First-principles data

Q: What does GGA-PBEsol give for a (100)-oriented surface of La4Cu2O [I4/mmm, no. 139] (9.8 Å slab)?
A: The surface energy is 0.90 J/m².

Q: What does PET-MAD-S 1.6 (machine-learned potential) give for a (100)-oriented surface of W7Ag [Cmmm, no. 65] (4.7 Å slab)?
A: The surface energy is 3.66 J/m².

Q: What does GGA-PBEsol give for the (100) surface of SrCuZn2Ga [Imm2] (8.5 Å film)?
A: The surface energy is 0.97 J/m².

Task: estimate the GGA-PBEsol result for the (110) surface of Co2ZnSi [Fm-3m] (7.9 Å film).
Answer: surface energy 1.94 J/m²

Q: What does MACE-MPA-0 (machine-learned potential) give for the (010) surface of V2Se3 [Cm] (5.2 Å film)?
A: The surface energy is 0.23 J/m².

Q: What does SevenNet-l3i5 (machine-learned potential) give for a (101)-oriented surface of Ag4Sn [I4/m, no. 87] (10.6 Å slab)?
A: The surface energy is 0.71 J/m².

Task: estimate the LDA result for the (001) surface of TiMo6 [Fmmm] (15.4 Å film) (remark: doubtful: it includes the strain energy of another functional's geometry).
Answer: surface energy 3.37 J/m²

Q: What does LDA give for a (010)-oriented surface of Mg6S5Se [C2/m, no. 12] (5.5 Å slab) (remark: doubtful: it includes the strain energy of another functional's geometry)?
A: The surface energy is 1.41 J/m².

Q: What does GGA-PBEsol give for a (110)-oriented surface of Nb2Co2GaSb [I-42d, no. 122] (6.1 Å slab)?
A: The surface energy is 2.37 J/m².

Task: estimate the r2SCAN+rVV10 result for a (10-10)-oriented surface of MgHf2Ni4Al [P-3m1, no. 164] (10.7 Å slab).
Answer: surface energy 2.71 J/m²

Q: What does r2SCAN+SOC give for a (001)-oriented surface of ZrPtSi2 [Cmcm, no. 63] (7.8 Å slab) (remark: doubtful: it includes the strain energy of another functional's geometry)?
A: The surface energy is 1.64 J/m².

Q: What does HISS give for a (100)-oriented surface of ordered LaSe0.8S0.2 [I4/mmm, no. 139] (8.5 Å slab) (remark: doubtful: it includes the strain energy of another functional's geometry)?
A: The surface energy is 0.96 J/m².

Task: estimate the PET-OMAD-S (machine-learned potential) result for a (11-20)-oriented surface of TaMoN2 [P-6m2, no. 187] (4.3 Å slab).
Answer: surface energy 2.62 J/m²

Task: estimate the HSE result for a (10-10)-oriented surface of barium hafnium sulfide (BaHfS3) [R-3c, no. 167] (6.1 Å slab).
Answer: surface energy 0.63 J/m²

Task: estimate the r2SCAN+rVV10+SOC result for a (0001)-oriented surface of IrPt3Sb8 [R-3, no. 148] (11.2 Å slab) (remark: doubtful: it includes the strain energy of another functional's geometry).
Answer: surface energy 1.34 J/m²

Task: estimate the PET-OMat-S (machine-learned potential) result for a (010)-oriented surface of CrPdAs [Pnma, no. 62] (7.5 Å slab).
Answer: surface energy 1.03 J/m²

Task: estimate the LDA result for a (11-20)-oriented surface of Mg6Ir2Ag [P-3m1, no. 164] (4.5 Å slab) (remark: doubtful: it includes the strain energy of another functional's geometry).
Answer: surface energy 1.18 J/m²

Q: What does MS-PBEl give for a (010)-oriented surface of Ba2SiO2S2 [P21/m, no. 11] (15.1 Å slab) (remark: doubtful: it includes the strain energy of another functional's geometry)?
A: The surface energy is 0.38 J/m².

Q: What does GGA-PBEsol give for the (010) surface of Y3C [Immm] (9.9 Å film)?
A: The surface energy is 0.90 J/m².

Q: What does r2SCAN+SOC give for a (010)-oriented surface of ordered Mg0.4Cd0.4Zn0.2S [Cm, no. 8] (4.0 Å slab) (remark: doubtful: it includes the strain energy of another functional's geometry)?
A: The surface energy is 0.47 J/m².

Task: estimate the LAK result for a (010)-oriented surface of Mg3S2Se [Cc, no. 9] (12.2 Å slab) (remark: doubtful: it includes the strain energy of another functional's geometry).
Answer: surface energy 0.64 J/m²

Q: What does r²SCAN give for a (110)-oriented surface of UNi2Sn [Fm-3m, no. 225] (9.0 Å slab) (remark: doubtful: it includes the strain energy of another functional's geometry)?
A: The surface energy is 0.95 J/m².

Q: What does SevenNet-0 (machine-learned potential) give for a (11-20)-oriented surface of IrCo [P-6m2, no. 187] (4.0 Å slab)?
A: The surface energy is 2.62 J/m².

Q: What does GGA-PBEsol give for a (010)-oriented surface of CoAl2Si2 [C2/m, no. 12] (3.7 Å slab)?
A: The surface energy is 1.63 J/m².